Crystal, Space group, Functional, Energy difference ΔE with respect to the wurtzite phase [meV per atom]
hexagonal GaN, P6_3/mmc, revTPSS, 501.2